Computed values

[one-shot HSE06 on r²SCAN+rVV10 orbitals and geometries] freestanding (100)-oriented HfO2 thin film 6 cation layers thick, cut from the ferroelectric orthorhombic Pca2_1 phase, c as the polar axis, adsorbate-free 1×2 supercell of area 51 Å² containing 1 Ca_Hf and 1 V_O, dopants in the first cation layer from the surface (remark: the same calculation in r2SCAN+rVV10 missed its lab check; the doped film is only metastable; the doped film is only metastable with the dopants in the middle; includes a rearrangement of a face with the dopants in the middle): E(Ca at site) − E(Ca at mid-film), negative if favorable = -1.314 eV per Ca
[PBEsol on r²SCAN+rVV10 geometries] freestanding (-111)-oriented monoclinic ZrO2 (P21/c) thin film with a thickness of 6 cation layers, no surface passivation, Ca incorporated on Zr sites of the uppermost cation layer, 1 per 44 Å² cell along with 1 oxygen vacancy (remark: the same calculation in r2SCAN+rVV10 missed its lab check): E(Ca at site) − E(Ca at mid-film), negative if favorable = -1.933 eV per Ca